DFT results

vdW-DF-C09 run on WP (P-6m2, #187), S-for-P substitution, 5.56% S doping finished: N(E) within ~0.4 eV of E_F = 0.363 states/eV per atom
GGA-PBEsol run on Ga4As3N (P-43m, #215), Se-for-As substitution, substituted fraction x = 1/12 finished: unit cell dimension a = 5.382 Å, average bond length at the dopant site (4 nearest neighbors) = 2.525 Å, volumetric strain based on volume per atom = 0.614 %
rSCAN run on RbSnBr3 (R-3m) finished: calculated energy gap = 0.76 eV
r²SCAN run on LaYO3 (P3m1, #156), (11-20) surface, t_film = 7.6 Å finished: E_vac − E_VBM = 4.34 eV
GGA-PBEsol run on Cu2InAlO4 (R-3m), neutral Al vacancy, 32-atom cell, from the pure elements finished: formation enthalpy = 8.90 eV
r²SCAN run on Hf4CN2 (I4/mmm, #139), neutral Hf vacancy (5-fold site), 35-atom host supercell, chemical potentials taken from the elemental phases finished: formation enthalpy = 3.88 eV
PW91 run on ordered Hf0.5Zr0.5N (P4/mmm, #123) finished: N(E) within ~0.2 eV of E_F = 0.310 states/eV per atom, average Fermi velocity = 10.06 10⁵ m/s
GGA-PBEsol run on FeIrAl2 (Fm-3m), Zn substituting for Al, 12.5% Zn (remark: doubtful) finished: N(E) within ~0.4 eV of E_F = 0.718 states/eV per atom, spin polarization near the Fermi level = -50.99 %